Computed values

| compound | space group | system | method | conduction band minimum below the vacuum level [eV] |
|---|---|---|---|---|
| (11-20) MgHgTe2 surface | P3m1, #156 | film thickness 4.6 Å | TM | 3.29 |
| (010) ScAlTa2O8 surface | Cmmm, #65 | film thickness 10.1 Å | hybrid DFT (HSE06) | 4.31 |